DFT results

substitutional Rh impurity at a lattice site 4.4 Å beneath the (111) surface of Ir by BEEF-vdW on rescaled rev-vdW-DF2 geometries (remark: the same calculation in rev-vdW-DF2 missed its lab check on pure metals) -> E_sub (Rh replacing Ir, solid Rh and Ir as references) -0.07 eV
(0001) face of ruthenium with 25% of its hcp hollows filled by oxygen in a 2×2 superstructure, C atom (bonded to 3 H and C; C-C 1.52 Å) of intact adsorbed SiMe3(NEt2), coverage 0.99 per nm² by PBEsol ΔSCF on r²SCAN+rVV10 geometries (remark: its lab check passed, but had no case like this; the hole is probably overscreened in this small cell) -> Fermi-referenced C 1s XPS binding energy calibrated to a single measured peak 284.95 eV
InGaZnO₄ (amorphous, quench rate = 270 K/ps), O atom (bonded to 1 Ga and 2 Zn; 2.79 Å from the defect) at an O vacancy holding one H (charge +1; as H on metal; the missing O was bonded to 1 In, 1 Ga and 2 Zn; nearest metals Ga at 1.9 Å, In at 2.2 Å, Zn at 2.3 Å, Zn at 2.5 Å and Zn at 3.6 Å) by HSE06 on r²SCAN geometries (remark: such values missed their lab check; a learned potential made the glass; includes a lasting rearrangement of the glass; the sign means little, as η is near 1) -> C_Q(¹⁷O) -5.18 MHz
Si(100)-(2×1) with one OH and one H coadsorbed on each dimer in a non-alternating arrangement along the row, N atom (in C11H24N3Zr; bonded to H, 2 C and Zr) of reacted ZrCp(NMe2)3 (turned into C11H24N3Zr (with H from the slab, on O)), coverage 0.85 per nm² by PBEsol ΔSCF on r²SCAN+rVV10 geometries (remark: its lab check passed, but had no case like this; other products may be lower) -> N 1s BE (vs. E_vac of the adsorbate-free surface, one-point calibration to experiment) 404.71 eV
gaseous BiPh, name: phenylbismuth by CCSD(T)//ωB97X-D3(BJ) (remark: not checked against measurements) -> IE_v 7.29 eV, AIE 7.30 eV, EA (vertical) 1.21 eV, adiabatic electron affinity EA_ad 1.33 eV, VDE (anion) 1.28 eV
Si-N cleavage reaction in silicon nitride wet etching by aqueous HF₂⁻ (model cluster Si(NH₂)₃-NHSi(NH₂)₃), 3 further explicit waters, etchant at 1 mol/L, associative path by r²SCAN-D4/SMD//B3LYP-D4 (remark: this method missed its lab check; probably overstates the barrier, as another protonated group would leave first; ωB97M-V's Si-N barriers are far below those from measured etch rates) -> maximum Gibbs energy rise from the reactants or any minimum to a later transition state at 25 °C 47.9 kJ mol⁻¹, log10 k (Eyring, per bond, k in s⁻¹, 25 °C, 1 M etchant) 4.4
2H-tungsten(IV) sulfide, N-on-S substitution (N_S), 2H polytype, at the measured lattice, charge -1, atom: W with 1 N at 2.03 Å and 5 S at 2.41 to 2.42 Å, 2.0 Å from the defect by r²SCAN -> ground-state Bader charge of W 1.52 e, Bader charge difference Δq of W (defective minus pristine crystal) 0.14 e
α-aluminium oxide, Al self-interstitial (Alᵢ), charge -2, spin 1/2, about C3 symmetry, nucleus: O with 3 Al at 1.75 to 1.80 Å, 2.96 Å from the atom with the most spin, mean of 3 alike by PBEsol on HSE06 geometries (remark: the state is in doubt) -> a_iso(¹⁷O) -35.1 MHz, b(¹⁷O) in A∥ = a + 2b -6.82 MHz, local spin population from Voronoi analysis 0.050 electrons
antipolar o-HfO₂ (100) film (Pbca, freestanding, 6 cation layers thick), indexed on a 10.0 × 5.2 × 5.0 Å cell, with 2 H2O taken up on each face per 26 Å² cell by r²SCAN+rVV10 (remark: not checked against measurements; sensitive to the arrangement of H; the k-mesh can miss a band edge) -> bulk-referenced electron affinity (average of the two surfaces) 2.46 eV
ordered Hf₀.₅Zr₀.₅O₂ (Pc, monoclinic), Mg-on-Hf substitution (Mg_Hf), polar orthorhombic phase, Hf and Zr in alternate (001) planes, charge -1, spin 1/2, about C1 symmetry, nucleus: Zr with 7 O at 2.01 to 2.28 Å, 2.28 Å from the atom with the most spin by HSE (remark: the isotropic part is numerically unsure by about 3 MHz; the isotropic part lacks core polarization) -> ⁹¹Zr principal hyperfine coupling constant of smallest magnitude 8.52 MHz, ⁹¹Zr hyperfine interaction tensor eigenvalue of second-largest magnitude 8.70 MHz, A(⁹¹Zr) principal value (largest in magnitude) 9.27 MHz
amorphous ternary oxide containing gallium and zinc in a mole ratio of 5 to 1, O atom (bonded to 1 Ga and 3 Zn; 3.79 Å from the defect) at an O vacancy holding one H (charge -1; as H on metal; the missing O was bonded to 2 Ga and 2 Zn; nearest metals Ga at 1.4 Å, Ga at 1.7 Å, Ga at 2.1 Å, Ga at 3.0 Å and Ga at 3.6 Å) by r²SCAN (remark: not checked against measurements; a learned potential made the glass; metals trap two of the electrons, and in HSE06 such forms are almost never as stable as charge +1; without the cell's charged background, about 0.2 eV higher per unit of positive charge; with the core hole its sign may differ) -> O 1s BE shift (initial state only) vs. mean O BE of the defect-free film -0.74 eV, defect-induced initial-state shift in the O 1s binding energy of the same atom -0.28 eV
gaseous Ta(allyl)Cl4, name: (allyl)tetrachlorotantalum by ωB97M-V without VV10//ωB97X-D3(BJ) (remark: not checked against measurements) -> isotropic static electronic polarizability 20.5 Å^3
Si-N cleavage reaction in silicon nitride wet etching by aqueous OH⁻ (model cluster Si(NH₂)₂F-NHSiH₃), 3 further explicit waters, etchant at 1 mol/L, associative path by ωB97M-V/SMD//B3LYP-D4 (remark: this method missed its lab check; the change with temperature is unreliable; ωB97M-V's Si-N barriers are far below those from measured etch rates) -> maximum Gibbs energy rise from the reactants or any minimum to a later transition state at 80 °C 62.2 kJ mol⁻¹, log10 k (Eyring, per bond, k in s⁻¹, 80 °C, 1 M etchant) 3.7
TiO₂/GeO₂ superlattice (anatase structure, (001) orientation), 2 and 2 cation planes in turn, stress-free, space group P21/m, the ideal anatase cell's axes a ≤ b, single domain at 0 K and fixed strain by GGA-PBEsol (remark: the same calculation in r2SCAN+rVV10 missed its lab check) -> out-of-plane dielectric constant between fields of ±1 MV/cm 13.2, ΔP⊥ at an out-of-plane field of 1 MV/cm 1.08 μC cm⁻², Wst (1 MV/cm, E ⊥ layers) 0.54 J/cm³
Ba-doped tetragonal (P42/nmc) Hf₀.₅Zr₀.₅O₂ with Ba on 3.12% of cation sites and compensating vacancies on 1.56% of O sites, stress-free, one quasi-random Zr16Hf15BaO63 cell by r²SCAN (remark: not checked against measurements; the tetragonal cell is distorted, and is tetragonal only on average) -> mean optical dielectric constant 4.88
O vacancy filled by one H in amorphous In-Ga-Zn oxide, In:Ga:Zn atomic ratio 3:1:2, mean over sites by HSE (remark: a learned potential made the glass; not checked against measurements; the RPA puts such levels lower in energy; leaves out sites that trap nothing, so probably too deep for the whole film; some of its traps are shallow in r2SCAN, and may ionise in a larger cell) -> (+1/-1) level's depth below the conduction band minimum -0.97 eV, (+1/-1) charge transition level below the conduction band minimum, after any downhill hop in each charge state -1.16 eV
a-SiOCN containing 11 at.% H (Si₄₀O₄₀N₁₈C₁₀H₁₄ cell), one HF molecule by r²SCAN+rVV10 (remark: not checked against measurements; the glass is a bond-switching model; for the intact gas, which may also react with the glass; in some cells one of the path's saddles is unconfirmed, so the barrier may be too low, or the gas only turns or shifts at the saddle) -> overall permeation barrier along the optimal minimum-energy path (MEP) through the glass, referenced to the isolated gas species (5-cell median) -0.22 eV, ZPVE-corrected permeation energy barrier (top of the easiest percolation path through the glass, free gas taken as zero, median over 5 cells) -0.19 eV, median diffusion barrier over 5 cells (highest point on the lowest-barrier path through the glass, relative to the lowest-energy site) 0.60 eV, migration energy Em including zero-point energy (highest point of the easiest path across the glass, relative to the most stable site, 5-cell median) 0.59 eV
the reaction cyclo[CH2CH2CH2CH2CHCH]* → cyclo[CH2CH2CH2CHCHCH]* + H* on Si-terminated C49-TiSi2(021) (axes a < c < b) by RPBE//rev-vdW-DF2 (remark: not checked against measurements; the surface itself rearranges) -> energy change of the surface reaction, each species adsorbed on its own 0.67 eV
non-crystalline Al₂O₃ on top of a single MoS₂ monolayer, Mo atom (bonded to 6 S at 2.39 Å; 3.1 Å into the monolayer MoS2 from the interface) in a stack by r²SCAN ΔSCF on HSE06+D3(BJ) geometries (remark: atoms' shifts narrowly missed their lab check; one small model of the interface) -> core-level Mo 3d binding-energy shift (relative to the mean line inside the monolayer MoS2) 0.01 eV
beta-trisilicon tetranitride (P6₃/m, hexagonal), interstitial Br (Brᵢ) diffusion, path: the lowest for long-range travel along one line, charge +1 by r²SCAN (remark: not checked against measurements) -> energy barrier to migration with the cell volume changed hydrostatically by -1.5% 0.302 eV, energy barrier to migration with the cell volume changed hydrostatically by +1.5% 0.360 eV, migration energy at -2% biaxial strain in the (001) plane 0.262 eV, migration energy at +2% biaxial strain in the (001) plane 0.394 eV, diffusion barrier for the most favourable orientation under uniaxial [100] loading, strain -1% 0.274 eV, diffusion barrier for the most favourable orientation under uniaxial [100] loading, strain +1% 0.290 eV
polar orthorhombic (Pca21) HfO2 with Se on 6.25% of the anion sites, stress-free, Hf32O60Se4 cell by r²SCAN+rVV10 -> mean Bader charge on Hf atoms 2.68 e, mean Bader charge on O atoms -1.36 e, mean Bader charge on Se atoms -1.06 e
amorphous indium gallium zinc oxide (In:Ga:Zn = 1:3:6 in atomic ratio) with interstitial hydrogen, charge 0, with H bonded to Ga at 1.78 Å, and 2.40 Å from the nearest O by r²SCAN (remark: a learned potential made the glass) -> Bader charge of the hydrogen atom -0.16 e
W (wolfram) (Im3̄m, cubic), randomly distributed substitutional Si on W sites, 3.0 per 100 lattice sites by r²SCAN on PBEsol geometries -> N(EF) 0.38 states/(eV atom)
O₂ adsorbed at the bare (110) facet of NiAl, coverage 1.08 per nm², reacted: split into 2 × O (on Al and Ni), 1 O-O bond opened by RPBE -> d_min(O_ads-Al_surf) 1.83 Å